DFT results

compound, case, theory, "nearest-neighbour Cu–Se distance, charge state -1 [Å]", "distance of the Cu atom from the lattice site, charge -1 [Å]"
B1 PbSe, Cu at the Pb position, HSE06 hybrid DFT, 2.42, 1.36